Simulation summary

formula; space group; method; volume per atom [Å³ per atom]
ThBaF₆; Fm3̄m; hybrid DFT (HSE06); 28.2